formula, system, theory, remark, result
bare molybdenum(110), "reaction [O]* + Ru(tmm)(CO)3 → [O]Ru(tmm)(CO)2* + CO (Ru(tmm)(CO)3 = tricarbonyl(trimethylenemethane)ruthenium) at a full inhibitor layer of acetic acid (bound by AcOH → C2H3O* + O* + ½ H2; 3.9 per nm²), 1.54 nm² periodic slab model", optB88-vdW//r2SCAN+rVV10, not checked against measurements, E(adsorbed products) − E(separated reactants) 0.05 eV
the reaction Ni(iPr-dad)2* → Ni(CH3CH(CH3)NCHCHNC(CH3)CH3)(iPr-dad)* + H* on Ni/Si-terminated NiSi(111) precovered with 13.0 Si per nm², "1.54 nm² cell, iPr-dad: 1,4-diisopropyl-1,4-diazabutadiene", rev-vdW-DF2, this method puts whole depositions too far uphill; the surface itself rearranges; the search may have missed a lower arrangement of the layer, "energy change of the surface reaction, each species adsorbed on its own -1.81 eV"
reaction Cu(hfac)(vtms)* → Cu(hfac)* + vtms* on Al-terminated θ-CuAl2(001), "hfac: hexafluoroacetylacetonate, vtms: vinyltrimethylsilane, SiC5H12", RPBE//rev-vdW-DF2, this method puts whole depositions too far uphill, "energy change of the surface reaction, each species adsorbed on its own -0.84 eV"
bare ruthenium(0001), "reaction RuO4 → RuO3* + O* at a full inhibitor layer of 3-hexyne (bound by hexyne → C6H9* + ½ H2; 3.2 per nm²), less one molecule per cell,, 1.57 nm² periodic slab model", r2SCAN+rVV10, not checked against measurements; other bonds change too, E(adsorbed products) − E(separated reactants) -5.16 eV
"Si(100)-(2×1), with one Cl on each dimer atom", "etch step (*Si)2(*SiCl)Si• + IF5(g) → (*Si)2(*SiCl)SiF + IF4(g) (the dangling bond taking F from IF5), 1.18 nm² cell", HSE06-D3(BJ)//r2SCAN+rVV10 with a ωB97M-V cluster correction, not checked against measurements; its electronic state is in doubt, "reaction energy before product desorption, relative to the separated reactants -2.18 eV; energy change on desorption of the gaseous product 0.36 eV"
bare Cu(111), "reaction MoCl5 → MoCl4* + Cl* at a full inhibitor layer of pyridine (bound by pyridine → C5H4N* + ½ H2; 4.7 per nm²), 1.48 nm² cell", rev-vdW-DF2//r2SCAN+rVV10, "not checked against measurements; a product has no bond to the surface, and might desorb; the inhibitors move aside, over an unknown barrier", E(adsorbed products) − E(separated reactants) -1.19 eV
amorphous HfO2 surface bearing 6.7 OH groups per nm², "reaction Hf(NMe2)4 → HfC8H24N4(H)* (in which the surface's O-H bond parts, with what it took from the surface in brackets; Hf(NMe2)4 = tetrakis(dimethylamido)hafnium) at a full inhibitor layer of 3-hexyne (bound by hexyne + H* → C6H11*; 2.5 per nm²), 1.19 nm² periodic slab model", HSE06-D3(BJ)//r2SCAN+rVV10, "not checked against measurements; a product has no bond to the surface, and might desorb; one patch of a glass that a learned potential made", E(adsorbed products) − E(separated reactants) -0.28 eV
elementary step AlH2Cl* + * → AlH2* + Cl* on Ir(111), -, optB88-vdW//rev-vdW-DF2, this method puts whole depositions too far uphill; a bond is so stretched that an adsorbate may be little more than its pieces, "energy change of the surface reaction, each species adsorbed on its own 1.09 eV"
the reaction CHNH2* → CHNH* + H* on Si-terminated C54-TiSi2(111), -, RPBE//rev-vdW-DF2, not checked against measurements, "energy change of the surface reaction, each species adsorbed on its own -0.34 eV"
elementary step N2O* + * → N2* + O* on Rh(111), -, RPBE//rev-vdW-DF2, not checked against measurements, "energy change of the surface reaction, each species adsorbed on its own -2.58 eV"
CH3I(a) → CH3(a) + I(a) on the Si-terminated (111) face of NiSi2, -, optB88-vdW//rev-vdW-DF2, not checked against measurements, "energy change of the surface reaction, each species adsorbed on its own -1.92 eV"
amorphous SiO2 surface bearing 4.1 OH groups per nm², "reaction O-H* + SiMe3Cl → O-SiMe3* + HCl (SiMe3Cl = chlorotrimethylsilane), 1.45 nm² periodic slab model", rev-vdW-DF2//r2SCAN+rVV10, not checked against measurements; one patch of a glass that a learned potential made; the slab has a lower form, E(adsorbed products) − E(separated reactants) -0.58 eV; net reaction energy with reactants and products at infinite separation -0.27 eV; gaseous product desorption energy 0.32 eV
the reaction MoOBr* → MoO* + Br* on Mo/N-terminated β-Mo2N(001), -, r2SCAN+rVV10//rev-vdW-DF2, this method puts whole depositions too far uphill, "energy change of the surface reaction, each species adsorbed on its own 0.80 eV"
"amorphous Si3N4 film surface with NH2 and NH site densities of 4.3 and 4.3 nm⁻², respectively", "reaction [C2H2N3]* + HfCl4 → Cl* + [C2H2N3]HfCl3 at a full inhibitor layer of 1,2,4-triazole (bound by triazole + NH2* → C2H2N3* + NH3; 3.4 per nm²), less one molecule per cell,, 1.16 nm² periodic slab model", optB88-vdW//r2SCAN+rVV10, not checked against measurements; its edge-sharing tetrahedra may be unusually reactive; one patch of a glass that a learned potential made; the slab has a lower form, E(adsorbed products) − E(separated reactants) -0.71 eV; net reaction energy with reactants and products at infinite separation 0.22 eV
the reaction Al(Me-amd)(CH3)2* → Al(Me-amd)(CH3)* + CH3* on Al/Sc-terminated Al3Sc(111), "Me-amd: N,N'-dimethylacetamidinate", rev-vdW-DF2, this method puts whole depositions too far uphill, "energy change of the surface reaction, each species adsorbed on its own -0.21 eV"
surface reaction N(CH3)2(ads) + NH3(ads) → HN(CH3)2(ads) + NH2(ads) on W(110), -, r2SCAN+rVV10//rev-vdW-DF2, not checked against measurements, "energy change of the surface reaction, each species adsorbed on its own -0.14 eV"
amorphous Al2O3 surface bearing 7.2 OH groups per nm², "reaction O-[C4H12NSi]* + AlMe2(OiPr) → O-AlMe(OiPr)* + [C4H12NSi]Me (AlMe2(OiPr) = isopropoxodimethylaluminium) at a full inhibitor layer of bis(dimethylamino)dimethylsilane (bound by SiMe2(NMe2)2 + H* → SiC4H12N* + C2H7N; 1.8 per nm²), less one molecule per cell,, 1.11 nm² periodic slab model", rev-vdW-DF2//r2SCAN+rVV10, not checked against measurements; one patch of a glass that a learned potential made; other bonds change too; the slab has a lower form, E(adsorbed products) − E(separated reactants) -1.70 eV; net reaction energy with reactants and products at infinite separation -0.75 eV
Al(N(CH3)2)F2(ad) dissociation to Al(N(CH3)2)F(ad) + F(ad) over Al3Ta(110) (Al termination), -, RPBE//rev-vdW-DF2, this method puts whole depositions too far uphill, "energy change of the surface reaction, each species adsorbed on its own 0.71 eV"